At the PBEsol level, TiAlC2 (P-6m2) shows an electrical resistivity at 300 K of 40.4 μΩ-cm.
According to PBEsol, Ta2Ru (P4/mmm, tetragonal) has an electrical resistivity at 300 K of 52.9 μΩ-cm.
At the r2SCAN level, Ag (Fm-3m) shows an electrical resistivity at 300 K of 1.8 μΩ-cm. In the lab, it shows a resistivity of 1.6 μΩ cm (fcc, 293 K).
According to r2SCAN, Ag2ZnIn (I-4m2) has an electrical resistivity at 300 K of 10.8 μΩ-cm.
At the PBEsol level, ZrRh2Pd (P4/mmm, tetragonal) shows an electrical resistivity at 300 K of 13.3 μΩ-cm.
According to r2SCAN, TaV5W2 (I4/mmm) has an electrical resistivity at 300 K of 17.1 μΩ-cm.
At the PBEsol level, Ni2GaAl (Fm-3m) shows an electrical resistivity at 300 K of 7.4 μΩ-cm.
According to PBEsol, Nb2CuSi2 (Immm, orthorhombic) has an electrical resistivity at 300 K of 23.8 μΩ-cm.
According to r2SCAN, SrAu5 (F-43m, cubic) has an electrical resistivity at 300 K of 31.2 μΩ-cm.
According to r2SCAN, Cu (R-3m) has an electrical resistivity at 300 K of 1.9 μΩ-cm. Experimentally, Cu (fcc, Fm-3m) has a resistivity of 1.67 μΩ cm (293 K).
At the PBEsol level, CuGeTe (Pmn21, orthorhombic) shows an electrical resistivity at 300 K of 31.4 μΩ-cm.
At the r2SCAN level, BaAuGa2Si (I4mm, tetragonal) shows an electrical resistivity at 300 K of 29.9 μΩ-cm.
At the r2SCAN level, ScPd2Zn (P4/mmm, tetragonal) shows an electrical resistivity at 300 K of 18.0 μΩ-cm.
According to PBEsol, W2Ru3Ir3 (Amm2, orthorhombic) has an electrical resistivity at 300 K of 12.1 μΩ-cm.
According to r2SCAN, Ti2CN (I41/amd, tetragonal) has an electrical resistivity at 300 K of 14.8 μΩ-cm.
According to r2SCAN, MoNbNi (Ima2) has an electrical resistivity at 300 K of 64.5 μΩ-cm.